- HfZrNi2Au2Si4 in P-4m2, 2 + 2 superlattice: hybrid DFT (HSE06) formation energy -0.52 eV per atom
- ordered AgAl0.5Ga0.5O2 in P-3m1, 3/3 superlattice: DFT (r2SCAN) volume 11.5 Å³ per atom
- GdRbSeS in P2/m: LC-ωPBE calculated band gap 7.23 eV
- BAl2PSb2 in Imm2: rSCAN (remark: doubtful: it includes the strain energy of another functional's geometry) formation energy -0.01 eV per atom